Q: What does HSE06 hybrid DFT give for the (101) surface of UCuSb2 (No. 129) (7.8 Å slab)?
A: The calculated band gap is 0.00 eV.